Computed values

the V$_2$Ni$_3$ (001) surface in Cmcm (4.1 Å film) was studied in PBEsol, where its density of states within about 0.2 eV of the Fermi level equals 1.438 states/eV per atom, its spin polarisation near the Fermi level equals 10.39 % and its largest spin moment on one atom equals 0.314 μB.

Within r2SCAN, the MnCo$_4$ (100) surface in I4/m (8.2 Å film) is found to have a mean distance to the nearest neighbour of 2.389 Å, a distance between the film's outermost nuclei of 7.523 Å and a shortest distance between two atoms of 2.331 Å.

Ga$_8$Si$_3$GeO$_4$ in C2 was studied in PBEsol, where its formation energy equals -0.57 eV per atom.

Within HSE06, Zr$_4$C$_2$TeSe in P$\bar{6}$m2 is found to have a theoretical band gap of 0.00 eV.